DFT results

| Formula | Symmetry | Case | Method | Remark | Result |
|---|---|---|---|---|---|
| SnHfO4 | Cmmm, No. 65 | uniaxial strain ∥ [010]: -1% | PBE | - | distance from O to its farthest first-shell neighbor 2.097 Å; average transverse strain 0.111 % |
| ordered Zr0.75Hf0.25O2 | Pmm2, No. 25 | uniaxial strain ∥ [001]: +3% | r2SCAN | - | distance from O to its farthest first-shell neighbor 2.699 Å; average transverse strain -0.291 % |
| NbWO4 | Cmmm, No. 65 | uniaxial strain ∥ [010]: -0.5% | PBEsol | - | distance from O to its farthest first-shell neighbor 2.063 Å; average transverse strain 0.104 % |
| La2FeCoO6 | P-1 | +4.5% uniaxial strain along [100] | PBEsol | - | distance from O to its farthest first-shell neighbor 2.003 Å; average transverse strain -1.227 % |
| ordered Hf0.25Ti0.75O2 | Cmmm, No. 65 | - | PBEsol | - | distance from O to its farthest first-shell neighbor 2.060 Å |
| NbTaO5 | C2/m, No. 12 | pressure: 2 GPa | r2SCAN | - | distance from O to its farthest first-shell neighbor 2.165 Å; relative volume change -0.876 % |
| MgGeO3 | Cm | +1% uniaxial strain along [100], other dimensions held | r2SCAN | doubtful: the result may have an error that comes from the set-up or the analysis | distance from O to its farthest first-shell neighbor 2.168 Å |
| Zr2TiHfO8 | P-42m, No. 111 | uniaxial strain ∥ [001]: +3% | PBE | doubtful | distance from O to its farthest first-shell neighbor 2.185 Å |
| ordered Zr0.25Ti0.75O2 | Cm, No. 8 | uniaxial strain ∥ [100]: +2% | PBEsol | - | distance from O to its farthest first-shell neighbor 2.181 Å; average transverse strain -0.695 % |
| ordered W0.75Mo0.25O3 | Amm2, No. 38 | - | PBEsol | - | distance from O to its farthest first-shell neighbor 1.901 Å |
| ordered Ge0.25Si0.75O2 | C2/m, No. 12 | (100)-plane biaxial strain: -1% | PBEsol | - | distance from O to its farthest first-shell neighbor 1.896 Å; perpendicular strain ε_⊥ along the (100) normal 1.003 % |
| CrWO6 | P21/m, No. 11 | (001)-plane biaxial strain: +2% | rev-vdW-DF2 | - | distance from O to its farthest first-shell neighbor 2.032 Å; perpendicular strain ε_⊥ along the (001) normal -2.809 % |
| sodium chromite | C2/m, No. 12 | pressure: 12 GPa | PBEsol | - | distance from O to its farthest first-shell neighbor 1.973 Å; relative volume change -7.485 % |
| GeSi2O6 | C222, No. 21 | uniaxial strain ∥ [010]: +0.5% | PBE | - | distance from O to its farthest first-shell neighbor 1.760 Å; average transverse strain -0.164 % |
| iron oxyfluoride | Pmn21, No. 31 | (001)-plane biaxial strain: -1.2% | r2SCAN | - | distance from O to its farthest first-shell neighbor 1.902 Å; perpendicular strain ε_⊥ along the (001) normal 1.538 % |
| HfGe2SiO8 | Pmmm, No. 47 | - | PBEsol | - | distance from O to its farthest first-shell neighbor 2.025 Å |
| TiTaO4 | Pmn21 | -1% biaxial strain in the (100) plane | PBE | - | distance from O to its farthest first-shell neighbor 2.090 Å; perpendicular strain ε_⊥ along the (100) normal 0.888 % |
| V2WNbO8 | P2/m, No. 10 | uniaxial strain ∥ [100]: -1.5% | PBE | - | distance from O to its farthest first-shell neighbor 2.030 Å; average transverse strain 0.571 % |
| VTi3O6 | Pm, No. 6 | uniaxial strain ∥ [010]: -2% | PBEsol | - | distance from O to its farthest first-shell neighbor 2.146 Å; average transverse strain 0.564 % |
| TiWO4 | Pnc2, No. 30 | uniaxial strain ∥ [100]: -1.6% | PBEsol | - | distance from O to its farthest first-shell neighbor 2.072 Å; average transverse strain 0.484 % |
| ordered Ga0.5In1.5O3 | Pm, No. 6 | uniaxial strain ∥ [100]: +1% | PBEsol | - | distance from O to its farthest first-shell neighbor 2.307 Å; average transverse strain -0.365 % |
| Cu3InO2 | P2, No. 3 | (001)-plane biaxial strain: +1.2% | PBE | - | distance from O to its farthest first-shell neighbor 1.893 Å; perpendicular strain ε_⊥ along the (001) normal -2.065 % |
| VNbTi2O8 | Pmmm, No. 47 | (100)-plane biaxial strain: +2% | PBEsol | - | distance from O to its farthest first-shell neighbor 2.048 Å; perpendicular strain ε_⊥ along the (100) normal -1.386 % |
| ZrCe3O8 | C2/m, No. 12 | (100)-plane biaxial strain: +1.5% | PBEsol | - | distance from O to its farthest first-shell neighbor 2.765 Å; perpendicular strain ε_⊥ along the (100) normal -1.655 % |
| SnGeSi2O8 | Cmmm | at 20 GPa | PBEsol | - | distance from O to its farthest first-shell neighbor 2.159 Å; relative volume change -6.628 % |
| TiZrPbSnO6 | Imm2, No. 44 | (001)-plane biaxial strain: +1.2% | r2SCAN | - | distance from O to its farthest first-shell neighbor 2.110 Å; perpendicular strain ε_⊥ along the (001) normal -2.124 % |
| VInPb2O6 | Pmm2, No. 25 | (001)-plane biaxial strain: -1% | rev-vdW-DF2 | - | distance from O to its farthest first-shell neighbor 2.346 Å; perpendicular strain ε_⊥ along the (001) normal 1.417 % |
| CoMgO2 | Pmn21, No. 31 | (010)-plane biaxial strain: +1% | PBEsol | - | distance from O to its farthest first-shell neighbor 1.979 Å; perpendicular strain ε_⊥ along the (010) normal -1.155 % |
| α-titanium monoxide | - | (001)-plane biaxial strain: -3% | PBE | - | distance from O to its farthest first-shell neighbor 2.159 Å; perpendicular strain ε_⊥ along the (001) normal 2.376 % |
| monoclinic hafnia | P21/c, No. 14 | (001)-plane biaxial strain: +2% | PBE | doubtful | distance from O to its farthest first-shell neighbor 2.303 Å |
| HfGe2TiO8 | Pmm2, No. 25 | - | PBE+D3(BJ) | - | distance from O to its farthest first-shell neighbor 2.249 Å |
| RbOH | P21/m | +1.6% biaxial strain in the (001) plane | PBE | - | distance from O to its farthest first-shell neighbor 0.973 Å |